Computed values

## amorphous In-Zn oxide (In:Zn = 1:2), hydroxyl's O at interstitial H (charge +1)
r²SCAN with half a core hole results
remark: such values missed their lab check; a learned potential made the glass; some sites aren't minima in HSE06; some sites include a lasting rearrangement of the glass
E_centroid (O K-edge XAS, 528–548 eV, 1 eV broadening, calibrated to expt. ZnO peak, avg. of the 3 sites bonded to 2 In): 539.87 eV
mean O K-edge absorption centroid energy of the 6 O atoms bonded to 2 In and 1 Zn (window 528–548 eV, broadening 1 eV, energy scale calibrated to the measured peak of ZnO): 540.15 eV
mean O K-edge absorption centroid energy of the 9 O atoms bonded to 1 In and 2 Zn (window 528–548 eV, broadening 1 eV, energy scale calibrated to the measured peak of ZnO): 539.91 eV
E_centroid (O K-edge XAS, 528–548 eV, 1 eV broadening, calibrated to expt. ZnO peak, avg. of the 6 sites bonded to 3 Zn): 540.45 eV
chemical shift of the O K-edge NEXAFS onset from the same atom's defect-free value, mean across 27 sites: 2.01 eV
edge-onset shift ΔE in the O K-edge absorption spectrum versus the same atom in the defect-free host, lowest of 27 sites: 1.13 eV